[HSEsol+SOC] GeTe₄Ti, neutral antisite tellurium on the titanium sublattice (TeTi) in a sheet, 36-atom cell: calculated widest gap in the density of states around EF = 0.873 eV, calculated HOMO-LUMO gap = 0.873 eV
[r2SCAN meta-GGA] CoO₆Sr₂Ta (space group #225), strontium-site potassium (KSr), 1 in 8 (remark: doubtful: the cells may be in different spin or electronic states, so their differences needn't come from the stated change): cell parameter a = 7.900 angstrom, ⟨d⟩ from the doped site to its 12 NNs = 2.848 angstrom, ΔV_atom/V_atom = 5.279 %
[MS-B86bl] ordered Zr₀.₅Ti₁.₅Ru (space group #123), titanium-site tungsten (WTi) (13-fold site), 1 in 12: near-Fermi-level density of states (DOS, window half-width ≈ 0.4 eV) = 0.716 states/eV per atom
[PET-OMat-S+D3(BJ) (machine-learned potential)] SbSe2 (space group C2/m): average volume per atom = 26.1 Å³/atom
[DFT (PBEsol)] CdHgSe₃Zn (space group #1), neutral antisite cadmium on the mercury sublattice (CdHg) (site 1 of 2), 24-atom cell: mean outward displacement of first-shell atoms from the defect site = -0.017 angstrom, maximum displacement of a host atom from its unrelaxed position = 0.022 angstrom
[r2SCAN meta-GGA] Al₆MoZr (space group #123), zirconium-site niobium (NbZr), 1 in 4: near-Fermi-level density of states (DOS, window half-width ≈ 0.4 eV) = 0.320 states/eV per atom
[r2SCAN meta-GGA] palmierite-type strontium orthovanadate, vanadium-site zinc (Zn_{V}), 1 in 4: net μ_spin per cell = 3 Bohr magnetons, max. atomic spin moment ms = 0.647 Bohr magnetons
[DFT (PBEsol)] A15 niobium-germanium: near-Fermi-level density of states (DOS, window half-width ≈ 0.4 eV) = 1.106 states/eV per atom
[HSE06 hybrid DFT] VHf2NbC4 (space group C2/m), (010) surface, 7.9 Å film (remark: doubtful: it includes the strain energy of another functional's geometry): surface energy = 3.30 J/m²
[r2SCAN+SOC] Ba₃In₄Ir₄ (space group #121), neutral antisite iridium on the indium sublattice (IrIn), 33-atom cell, from the pure elements (remark: doubtful: it includes the strain energy of another functional's geometry): defect formation enthalpy ΔHf = 1.05 eV
[r2SCAN+SOC] Sr2Pd3P3 (space group Immm): near-Fermi-level density of states (DOS, window half-width ≈ 0.4 eV) = 0.338 states/eV per atom
[HSE06 hybrid DFT] La₆PS₅ (space group #12): calculated energy band gap = 0.00 eV
[SevenNet-0 (machine-learned potential)] AlGa₃P₂Sb₂ (space group #160): isotropic shear modulus μ (Hill approximation) = 16.86 GPa, E_VRH = 45.19 GPa, C11 = 70.67 GPa, C12 = 33.50 GPa, C13 = 31.90 GPa, C33 = 90.74 GPa
[r2SCAN meta-GGA] PtPd3Ga4 (space group R3), Al substituting for Ga (next to 6 Ga, 6 Pd and 1 Pt), 1 in 16: substitution energy E_sub = -0.55 eV
[r2SCAN meta-GGA] CaCu₂P₂ (space group #129): near-Fermi-level density of states (DOS, window half-width ≈ 0.2 eV) = 0.305 states/eV per atom
[HSE06 hybrid DFT] Al₃As₂P (101̄0) (space group #186), 3.4 Å film: surface energy = 0.61 J/m²